DFT results

formula & case & functional & lowest Wiberg bond order from Ti to the ligand's phosphoryl O & highest Wiberg bond order from Ti to the ligand's phosphoryl O & Wiberg index of the titanium–oxo bond & lowest Ti–H2O bond order (Wiberg) & max. WBI(Ti–OH2) \\
\hline
[TiO(C$_{2}$H$_{6}$O$_{7}$P$_{2}$)(H$_{2}$O)$_{3}$](aq) & distorted octahedral, singlet, ligand bound by 2 phosphoryl O, protonated at alcohol O and phosphoryl O ×2; ligand, in any protonation state: 1-hydroxyethane-1,1-diphosphonate & ωB97M-V/SMD//B3LYP-D4 with no outer waters & 0.52 & 0.55 & 1.98 & 0.16 & 0.35 \\